{"formula": "free-standing wz-ZnO(10-10) (bulk space group P6_3mc, thickness of 6 cation layers)", "case": "surface cell: 2 × 1, adsorbates: none", "xc": "r²SCAN on r²SCAN+rVV10 geometries", "remark": "not checked against measurements", "E_surf (mean of both faces) [J/m²]": 1.12, "energy relative to bulk wurtzite (P63mc) [meV per cation]": 195.3, "magnitude of the vacuum-level step across the film [eV]": 0.01}
{"formula": "free-standing (101) slab of tetragonal (P42/nmc) ZrO2 with 5 cation layers", "case": "indexing cell 3.6 Å × 3.6 Å × 5.2 Å, HCl uptake of 3 per 45 Å² per side", "xc": "PBEsol on r²SCAN+rVV10 geometries", "remark": "not checked against measurements", "E_surf (mean of both faces, relative to the crystal and free HCl at 0 K) [J/m²]": -0.20, "total energy referenced to the bulk monoclinic (P21/c) crystal and isolated HCl molecules at T = 0 K [meV per cation]": 22.3, "relative energy of the parent bulk polymorph, referenced to bulk monoclinic P21/c [meV per cation]": 78.7, "binding energy per adsorbed HCl relative to the pristine film (negative for favorable binding) [eV]": -1.315}
{"formula": "RhSi", "sg": "Pnma", "case": "(101) surface, outer planes as cut: Rh2/Si/Si/Si at depths of 0.0/0.2/0.7/1.8 Å, axes: 5.6 × 3.1 × 6.4 Å", "xc": "rev-vdW-DF2", "remark": "not checked against measurements", "E_surf [J/m²]": 2.27}
{"formula": "m-HfO2 (-111) slab in vacuum (P21/c, 2 cation layers)", "case": "double-sided H2O adsorption, 4 per side per 44 Å² cell", "xc": "r²SCAN on r²SCAN+rVV10 geometries", "remark": "the same calculation in r2SCAN+rVV10 missed its lab check", "E_surf (mean of both faces, relative to the crystal and free H2O at 0 K) [J/m²]": -0.42, "binding energy per adsorbed H2O relative to the pristine film (negative for favorable binding) [eV]": -1.122}
{"formula": "freestanding 10-cation-layer (010) slab cleaved from bulk C2/m β-Ga2O3", "case": "indexed with a = 12.2 Å, b = 3.0 Å, c = 5.8 Å, 2 × (O → 2 F) per 69 Å² surface cell on each side", "xc": "LDA on r²SCAN+rVV10 geometries", "remark": "not checked against measurements", "E_surf (mean of both faces, relative to the crystal and free HF and H2O at 0 K) [J/m²]": 0.74, "energy relative to the bulk β (C2/m) phase and free HF and H2O at 0 K [meV per cation]": 158.8, "reaction energy ΔE_r of the pristine film with HF, releasing H2O, per O replaced by 2 F (negative if favourable) [eV]": -1.903, "magnitude of the vacuum-level step across the film [eV]": 0.47}
{"formula": "m-Hf0.5Zr0.5O2 (-111) slab in vacuum (P21/c, 5 cation layers)", "case": "alternating planes of hafnium and zirconium, uptake of 1 HCl per 44 Å² cell on each face", "xc": "r²SCAN+rVV10", "remark": "not checked against measurements", "E_surf (mean of both faces, relative to the crystal and free HCl at 0 K) [J/m²]": 0.63, "total energy referenced to the bulk monoclinic (P21/c) crystal and isolated HCl molecules at T = 0 K [meV per cation]": 172.8, "binding energy per adsorbed HCl relative to the pristine film (negative for favorable binding) [eV]": -2.193}
{"formula": "NbSi2", "sg": "P6422", "case": "(10-11) surface, outer planes as cut: NbSi/Si/Si2/Si at depths of 0.0/0.5/1.2/1.8 Å", "xc": "RPBE//rev-vdW-DF2", "remark": "not checked against measurements", "E_surf (at mid-range chemical potentials) [J/m²]": 2.03}
{"formula": "unsupported ultrathin film of rutile-phase TiO2 (P42/mnm) consisting of 6 cation planes parallel to (100)", "case": "2 by 2 cell, each surface having taken up 3 HF for every 54 Å²", "xc": "PBEsol on r²SCAN+rVV10 geometries", "remark": "not checked against measurements", "E_surf (mean of both faces, relative to the crystal and free HF at 0 K) [J/m²]": -0.32, "binding energy per adsorbed HF relative to the pristine film (negative for favorable binding) [eV]": -1.277}
{"formula": "NiSi2", "case": "(553) surface, fluorite structure, unreconstructed, terrace ending in a whole Si-Ni-Si layer, vicinal to (111), lowest-energy edge termination in PBEsol at midway chemical potentials, whose least coordinated atom is Ni with 6 neighbours, stoichiometric", "xc": "r²SCAN+rVV10 on rescaled PBEsol geometries", "remark": "not checked against measurements", "E_surf [J/m²]": 1.43}
{"formula": "Mo", "sg": "Im-3m", "case": "(310) surface, non-reconstructed, misoriented from the (110) plane", "xc": "PBEsol", "remark": "not checked against measurements", "E_surf [J/m²]": 3.48, "experiment": "Mo (bcc, Im-3m): mean surface energy 2.2 J/m²"}
{"formula": "freestanding (01-12)-oriented α-Al2O3 (corundum structure, R-3c) film 8 cation layers thick", "case": "indexing cell 4.8 Å × 4.8 Å × 13.0 Å, NH3 uptake of 1 per 24 Å² per side", "xc": "PBEsol on r²SCAN+rVV10 geometries", "remark": "not checked against measurements", "E_surf (mean of both faces, relative to the crystal and free NH3 at 0 K) [J/m²]": 0.86, "total energy referenced to the bulk alpha phase (corundum structure, R-3c) and isolated NH3 molecules (T = 0 K) [meV per cation]": 163.0, "binding energy per adsorbed NH3 relative to the pristine film (negative for favorable binding) [eV]": -1.478}
{"formula": "CuAl", "sg": "C2/m", "case": "(100) surface, outer planes as cut: Al/Cu/Cu/Al at depths of 0.0/0.9/1.0/1.9 Å, axes: 12.1 × 4.1 × 6.9 Å", "xc": "optB88-vdW//rev-vdW-DF2", "remark": "not checked against measurements", "E_surf [J/m²]": 1.58}
{"formula": "unsupported ultrathin film of rutile-phase SnO2 (P42/mnm) consisting of 4 cation planes parallel to (110)", "case": "2 by 1 cell, each surface having taken up 1 NH3 for every 43 Å²", "xc": "one-shot HSE06 on r²SCAN+rVV10 orbitals and geometries", "remark": "not checked against measurements", "E_surf (mean of both faces, relative to the crystal and free NH3 at 0 K) [J/m²]": 0.64, "total energy referenced to the bulk P42/mnm rutile phase and isolated NH3 molecules (T = 0 K) [meV per cation]": 214.3, "binding energy per adsorbed NH3 relative to the pristine film (negative for favorable binding) [eV]": -1.546}
{"formula": "free-standing wz-GaN(10-10) (bulk space group P6_3mc, thickness of 6 cation layers)", "case": "2 by 1 cell, each surface having taken up 2 H2O for every 33 Å²", "xc": "r²SCAN on r²SCAN+rVV10 geometries", "remark": "the same calculation in r2SCAN+rVV10 missed its lab check", "E_surf (mean of both faces, relative to the crystal and free H2O at 0 K) [J/m²]": -0.53, "binding energy per adsorbed H2O relative to the pristine film (negative for favorable binding) [eV]": -2.479}
{"formula": "CoSi2", "case": "(153) surface, CaF₂ structure, non-reconstructed, cut off-axis from (111), complete Si–Co–Si sandwich atop each terrace, step-edge termination of minimum PBEsol energy midway between the Si-rich and Co-rich limits, fewest neighbors on Si (5), 1 more Si per edge repeat than bulk and terraces account for", "xc": "r²SCAN+rVV10 on rescaled PBEsol geometries", "remark": "not checked against measurements", "E_surf (chemical potentials midway between the pure elements' limits) [J/m²]": 2.27}